crystal & system & theory & remark & number of free electrons per dopant atom & calculated Eg (undoped host) [eV] \\
\hline
P63mc phase of AlN incorporating 1.3×10²¹ O atoms per cm³ in place of 2.78% of its N atoms & periodic neutral impurities, r2SCAN lattice of the undoped host, spin-orbit coupling neglected & HSE06 on r2SCAN geometries & not checked against measurements & 1 & 5.582 \\
1.4×10²¹ cm⁻³ Si-doped InAlP₂ (P-4m2 host, Al-site dopant fraction 12.5%) & periodically doped ordered alloy, neutral impurities, r2SCAN cell parameters from before doping, excluding SOC & HSE06 on r2SCAN geometries & not checked against measurements & 1 & 2.266 \\